DFT results

Formula; Symmetry; System; Method; Remark; Result
rhombohedral silver cobalt iridium telluride (Ag₄Co₃IrTe₈); R3̄m; under biaxial strain of -2% in the (0001) plane; r2SCAN meta-GGA; -; "density of states within about 0.4 eV of the Fermi level 0.348 states/eV per atom; energy relative to the unstrained cell 7.470 meV/atom; mean in-plane stress, positive in tension -2.276 GPa"
Zr4HfAlN6; C2/m; +1% biaxial strain in the (001) plane; HSE06 hybrid DFT; -; "density of states within about 0.4 eV of the Fermi level 0.206 states/eV per atom; energy relative to the unstrained cell 3.129 meV/atom; mean in-plane stress, positive in tension 3.831 GPa"
Mn5Ga2Ge; I-4m2; -; GGA-PBEsol; not the ground state; "density of states within about 0.4 eV of the Fermi level 1.035 states/eV per atom; largest spin moment on one atom 2.496 μB"
orthorhombic silver chromium fluoride (AgCrF₅); Immm; spin-paired calculation; r2SCAN meta-GGA; doubtful: the average over energy may be far from the value at the Fermi level itself, and can even change the other way; density of states within about 0.4 eV of the Fermi level 1.025 states/eV per atom
monoclinic iron cobalt carbide (FeCoC); P2/m; uudd state; r2SCAN meta-GGA; -; "density of states within about 0.4 eV of the Fermi level 0.731 states/eV per atom; largest spin moment on one atom 2.216 μB"
rhombohedral iron zirconium germanide (Fe₆ZrGe₄); R3̄m; parallel (FM) spin order; WC; -; "density of states within about 0.4 eV of the Fermi level 1.037 states/eV per atom; spin polarisation near the Fermi level -29.86 %; largest spin moment on one atom 1.877 μB"
monoclinic ordered Y₃Ag₂Al₀.₅Ga₀.₅; C2/m; under biaxial strain of +0.8% in the (010) plane; GGA-PBEsol; -; "density of states within about 0.4 eV of the Fermi level 0.849 states/eV per atom; energy relative to the unstrained cell 1.135 meV/atom; mean in-plane stress, positive in tension 0.909 GPa"
tetragonal Hf-Pt-Cu-In compound HfPtCuIn; P4₂22; -; r2SCAN meta-GGA; -; "density of states within about 0.4 eV of the Fermi level 0.435 states/eV per atom; energy relative to the F-43m order 122.5 meV/atom"
monoclinic V-Nb-W compound V₁₀NbW; C2/m; C2/m-ordered; HSE06 hybrid DFT; -; density of states within about 0.4 eV of the Fermi level 1.155 states/eV per atom
orthorhombic Cr-Fe-Pt compound CrFePt₂; Pmma; -; GGA-PBEsol; doubtful; "density of states within about 0.4 eV of the Fermi level 1.003 states/eV per atom; spin polarisation near the Fermi level -9.55 %; largest spin moment on one atom 2.564 μB; energy relative to the Pmm2 order -16.35 meV/atom"
TiRuPtZn; F-43m; -; DFT-LDA; -; density of states within about 0.4 eV of the Fermi level 0.217 states/eV per atom
monoclinic ordered Ta₁.₇₅Nb₀.₂₅C; Pm; -; v2-sregTM; -; density of states within about 0.4 eV of the Fermi level 0.260 states/eV per atom
monoclinic hafnium titanium platinum selenide (Hf₂TiPtSe₈); P2/m; pressurized to 2 GPa; vdW-DF-cx; doubtful: the average over energy may be far from the value at the Fermi level itself, and can even change the other way; density of states within about 0.4 eV of the Fermi level 0.229 states/eV per atom
orthorhombic vanadium oxide (V₂O₅); Pmma; same cell size and shape as Ta₂O₅; WC; -; density of states within about 0.4 eV of the Fermi level 0.265 states/eV per atom
YCo2Si2; I4/mmm; -; HSE06 hybrid DFT; -; density of states within about 0.4 eV of the Fermi level 0.245 states/eV per atom
cubic gallium antimonide (GaSb); Pa3̄; under biaxial strain of +1.6% in the (111) plane; r2SCAN meta-GGA; -; "density of states within about 0.4 eV of the Fermi level 0.138 states/eV per atom; energy relative to the unstrained cell 4.427 meV/atom; mean in-plane stress, positive in tension 1.665 GPa"
hexagonal TaMo₃Se₆Te₂; P6̄m2; -; OFR2; -; density of states within about 0.4 eV of the Fermi level 0.267 states/eV per atom
monoclinic Al₃B₃N₅Sb; Cm; -; DFT-LDA; -; density of states within about 0.4 eV of the Fermi level 0.167 states/eV per atom
CrGeO4; P-421m; -; TASK; -; "density of states within about 0.4 eV of the Fermi level 0.192 states/eV per atom; spin polarisation near the Fermi level 99.88 %; largest spin moment on one atom 2.420 μB"
hexagonal titanium aluminum boride (TiAlB₄); P6/mmm; under biaxial strain of -3% in the (112̄0) plane; rMS-RPBEl; -; density of states within about 0.4 eV of the Fermi level 0.187 states/eV per atom
TiFe2In; P4/mmm; spins parallel; DFT-LDA; -; "density of states within about 0.4 eV of the Fermi level 1.133 states/eV per atom; spin polarisation near the Fermi level -39.35 %; largest spin moment on one atom 0.466 μB"
Mn5Si3; P63/mcm; +1% biaxial strain in the (0001) plane; rev-vdW-DF2; doubtful: the average over energy may be far from the value at the Fermi level itself, and can even change the other way; density of states within about 0.4 eV of the Fermi level 1.159 states/eV per atom
tetragonal ordered Hf₀.₅Ti₀.₅Ag₅; I4/mmm; -; HSE06 hybrid DFT; -; density of states within about 0.4 eV of the Fermi level 0.470 states/eV per atom
orthorhombic Ta-Rh compound TaRh₂; Pnma; -; GGA-PBEsol; -; density of states within about 0.4 eV of the Fermi level 0.614 states/eV per atom
orthorhombic V-Mo-Ni compound VMoNi₄; Pmmn; -; mTASK; -; density of states within about 0.4 eV of the Fermi level 0.708 states/eV per atom
Nb6Zn7; R-3m; -; optB88-vdW; -; density of states within about 0.4 eV of the Fermi level 0.684 states/eV per atom
Ta12Cu3Ni; I4/mmm; -; HSE06 hybrid DFT; -; density of states within about 0.4 eV of the Fermi level 0.693 states/eV per atom
tetragonal yttrium germanide (YGe₃); I4/mmm; -; GGA-PBEsol; -; density of states within about 0.4 eV of the Fermi level 0.418 states/eV per atom
trigonal ordered Hf₀.₂₅Zr₀.₇₅S₀.₂₅Te₁.₇₅; P3m1; +1.6% biaxial strain parallel to (0001), zero out-of-plane strain; r²SCAN+D3(BJ); -; "density of states within about 0.4 eV of the Fermi level 0.226 states/eV per atom; energy relative to the unstrained cell 4.751 meV/atom; mean in-plane stress, positive in tension 1.586 GPa"
tetragonal iron nitride (Fe₄N₃); I4/mmm; spin-polarized, FM; r2SCAN meta-GGA; -; "density of states within about 0.4 eV of the Fermi level 0.699 states/eV per atom; spin polarisation near the Fermi level -24.78 %; largest spin moment on one atom 2.712 μB"
cubic Ti-Nb compound TiNb₁₅; Pm3̄m; -; MS-B86bl; -; density of states within about 0.4 eV of the Fermi level 1.453 states/eV per atom
Sc8Cd3Ag; C2/m; +2.25% shear strain between [010] and [100]; mBEEF; -; density of states within about 0.4 eV of the Fermi level 1.298 states/eV per atom